First-principles data

Task: estimate the r²SCAN result for Zn diffusion along the Σ17 (410)[001] symmetric tilt grain boundary in fcc Cu (remark: this method missed its lab check).
Answer: segregation energy from its most stable site in bulk Cu (negative if bound) -0.19 eV

Q: What does r²SCAN give for C diffusion along the coincidence interface of Cu(111) with W(110) (matched at 10:8 surface cells, rotated by 5.3°, W strained by -0.3% and -2.3%) (remark: this method missed its lab check; an idealized interface)?
A: The segregation energy from its most stable site in bulk Cu (negative if bound) is -1.92 eV.